DFT results

According to RPBE//rev-vdW-DF2, Si3H8* dissociation to SiH3SiH2* and SiH3* on the Si-terminated Mo3Si(110) surface at a precoverage of 17.0 O nm⁻² (slab area 1.35 × 10⁻¹⁴ cm² per cell) (remark: the surface itself rearranges; the layer rearranges into a lower form than its reference; an adsorbed state may be short-lived; it may split as it lands; the layer has a lower arrangement that the search missed; the program warned about an electronic state; counts from the reactant's rearranged layer; the top may be too high, as its layer is in a higher form than the reactant's; the search may have missed a lower arrangement of the layer; may include a further rebuilding of the surface; no saddle, and the path may rise further; the reactant is unbound in this method, so this means little) has a peak energy of the proposed reaction pathway with respect to the adsorbed reactant of 3.31 eV.
According to r²SCAN+rVV10//rev-vdW-DF2, bond scission in Ta(CH3)3(NH)Cl2* to give Ta(CH3)3Cl2* and NH* on the N-terminated ε-TaN(10-11) slab (remark: the same calculation in rev-vdW-DF2 missed its lab check; no saddle, and the path may rise further) has a peak energy of the proposed reaction pathway with respect to the adsorbed reactant of 2.05 eV.
At the r²SCAN+rVV10//rev-vdW-DF2 level, the reaction Al(Me-amd)(C2H5)2* → Al(Me-amd)(C2H5)* + C2H5* on Al/Cu-terminated η2-CuAl(001) (axes b < c < a) (Me-amd: N,N'-dimethylacetamidinate) (remark: the same calculation in rev-vdW-DF2 missed its lab check; no saddle was found on the path) shows a peak energy of the proposed reaction pathway with respect to the adsorbed reactant of 0.17 eV and an E_max(proposed path) − E(gas-phase reactant) of -1.80 eV.
According to RPBE//rev-vdW-DF2, the reaction Ru(C6H6)(chd)* → Ru(C6H6)* + chd* on Al-terminated RuAl(100) precovered with 1.2 chd per nm² (1.61 nm² cell, chd: 1,3-cyclohexadiene) (remark: no saddle, and the path may rise further; the reactant is unbound in this method, so this means little) has a peak energy of the proposed reaction pathway with respect to the adsorbed reactant of 3.99 eV.
According to optB88-vdW//rev-vdW-DF2, the elementary step Si3H8* → SiH3SiHSiH3* + H* on NiSi(111) (Ni/Si termination, Cl precoverage 6.9 nm⁻²) (slab area 1.16 × 10⁻¹⁴ cm² per cell) (remark: the same calculation in rev-vdW-DF2 missed its lab check on clean surfaces' barriers; an adsorbed state may be short-lived; no saddle was found on the path) has a peak energy of the proposed reaction pathway with respect to the adsorbed reactant of 0.98 eV.
According to RPBE//rev-vdW-DF2, AlI3* → AlI2* + I* on Al/Ni-terminated NiAl(110) with 1.2 iPr-amd per nm² (1.64 nm² cell, iPr-amd: N,N'-diisopropylacetamidinate) (remark: a bond is so stretched that an adsorbate may be little more than its pieces; an adsorbed state may be short-lived; it may split as it lands; no saddle was found on the path; the reactant is unbound in this method, so this means little; the top lies below the separated reactants or products) has a peak energy of the proposed reaction pathway with respect to the adsorbed reactant of -0.36 eV.
According to optB88-vdW//rev-vdW-DF2, the surface reaction ZnI(ads) → Zn(ads) + I(ads) on Cu(111) (remark: the same calculation in rev-vdW-DF2 missed its lab check; an adsorbate has partly split; no saddle was found on the path) has a peak energy of the proposed reaction pathway with respect to the adsorbed reactant of 0.00 eV.
According to r²SCAN+rVV10//rev-vdW-DF2, the reaction AlH3(N(CH3)3)* → AlH3* + N(CH3)3* on Al-terminated θ-CuAl2(001) precovered with 6.2 I per nm² (1.46 nm² cell) (remark: the same calculation in rev-vdW-DF2 missed its lab check on clean surfaces' barriers; the layer rearranges into a higher form than its reference, and a lower one may exist; the surface itself rearranges; no saddle, and the path may rise further) has a peak energy of the proposed reaction pathway with respect to the adsorbed reactant of 0.84 eV.